Computed values

At the PBE level, orthorhombic AlGa₃As₄ (Amm2) (uniaxial strain ∥ [001]: -1.5%) shows a lattice parameter a of 4.096 angstrom, a b lattice parameter of 8.186 angstrom, a unit-cell edge length c of 11.33 angstrom, a mass density of 4.684 g/cc, a mean nearest-neighbour (NN) spacing of 2.485 angstrom and a min. Ga–1NN distance of 2.491 angstrom.
In the lab, HgTe (F-43m) shows a hole mass of 0.5 m_e (density-of-states). At the GLLB-SC level, cinnabar-type HgTe shows a harmonic average of the effective mass of holes over crystal directions of 0.667 mₑ.